DFT results

| Formula | Case | Functional | Remark | Zero-point correction to the reaction energy (from the separated reactants to the product) [eV] |
|---|---|---|---|---|
| clean stepped Si(001)-2×1 with rebonded SB steps | reaction SiH3Cl(g) → SiH2Cl* + H* (dissociative adsorption) at two neighbouring rebonded atoms at a step's foot (bare Si and bare Si), 4.73 nm² supercell | r2SCAN+rVV10 | a structure isn't fully relaxed; the steps were kept buckled, though a level form with spins is lower in some methods | 0.05 |